Computed values

[HSE06 ΔSCF on r2SCAN+rVV10 geometries] hydroxylated anatase TiO2(001), with 4.7 terminal OH per nm², surface Ti atom (bonded to 5 O, and to O of the adsorbate; 1.6 Å below the adsorbate-free surface's top heavy atom; Ti-O 1.69 to 2.60 Å, Ti-adsorbate O 2.02 Å) beside the adsorbed product of the step OH* + MeSO3H → O3SMe* + H2O, coverage 0.78 per nm² (remark: its lab check passed, but had no case like this; the real surface's full reconstruction is left out; the product may have lower forms; less sure for a transition metal in a compound): core-level Ti 2p3/2 binding-energy shift (relative to the substrate's own line) = -0.43 eV
[r2SCAN] anatase TiO2 (I41/amd) with H on 3.12% of the O sites (1.8×10²¹ cm⁻³), periodic array of neutral dopants, at the undoped r2SCAN lattice (remark: not checked against measurements): mean linear lattice strain if the cell were freed = -0.028 %, lattice strain along c if the cell were freed = -0.491 %, lattice strain perpendicular to c if the cell were freed = 0.204 %, linear lattice strain per dopant density = -0.15 Å³, calculated change in the band gap from the dopants' lattice strain alone = -0.027 eV
[r2SCAN+rVV10] NH2- and NH-covered beta-phase Si3N4(10-10) (4.5 and 4.5 per nm², respectively), surface Si atom (bonded to 3 N, and to O of the adsorbate; 1.7 Å below the adsorbate-free surface's top heavy atom) beside reacted O2 (split into O (on Si) and H2NO (with NH2 from the slab, with no bond to the surface)), areal coverage of 0.76 per square nanometer (remark: other products may be lower): shortest bond length Si-N = 1.73 Å, longest bond length Si-N = 1.74 Å, bond length Si-O (to the adsorbate) = 1.62 Å
[rev-vdW-DF2//r2SCAN+rVV10] adsorbate-free MgO(100), ligand transfer O* + PCl3 → O-PCl2* + Cl*, which hands Cl to a top Mg atom (originally bonded to 5 O), surface area of 1.41 nm² per cell (remark: not checked against measurements; a higher saddle may lie on the way; the saddle covers only a later part of the step; the saddle covers only part of the step; the saddle may be that of another motion): reverse barrier = 0.04 eV
[r2SCAN] am-Ga2O3, O atom (bonded to 3 Ga; 2.89 Å from the defect) (the higher in coupling of 2 such) at an O vacancy holding one H (charge +1; as H on metal; the missing O was bonded to 3 Ga; nearest metals Ga at 1.7 Å, Ga at 1.9 Å, Ga at 2.8 Å, Ga at 2.9 Å and Ga at 3.2 Å) (remark: such values missed their lab check; a learned potential made the glass): quadrupole coupling C_Q of ¹⁷O = 6.38 MHz, field-gradient asymmetry η = 0.27
[r2SCAN on r2SCAN+rVV10 geometries] surface-hydroxylated m-HfO2(-111) (2.3 OH_t and 2.3 OH_br per nm²), surface O atom (bonded to H and Hf, and to Ir of the adsorbate; 0.1 Å above the adsorbate-free surface's top heavy atom) beside the adsorbed product of the step O-H* + Ir(acac)3 → O-Ir(acac)2* + Hacac, areal coverage of 0.76 per square nanometer (remark: the product may have lower forms): Bader charge of O (ground state) = -1.24 e, Bader charge of O (with the core hole, counting its charge) = -0.82 e
[r2SCAN] Hf on In's site near the interface of amorphous HfO2 on amorphous In2O3, 1.6 Å into the amorphous In2O3 from interface 1, at a site bonded to 6 O (remark: one site in one model; shallow levels aren't counted): stable charge across the gap of amorphous In2O3 = 1 e
[rev-vdW-DF2] Q³ α-cristobalite SiO2(101) surface (4.9 SiOH nm⁻²), band of the O-H stretch of OH bonded to Hf and Si (one mode per cell) at the reacting site after the step La-O-H* + HfCl4 → La-O-HfCl3* + HCl (earlier: LaCp3 binds at O-H and loses Cp as CpH, then H2O replaces the grafted group's Cp with OH, releasing CpH (twice)), in-plane cell area of 1.6 nm² (remark: not checked against measurements; the product may have lower forms): infrared intensity (per cell, field normal to the surface) = 6.5 km/mol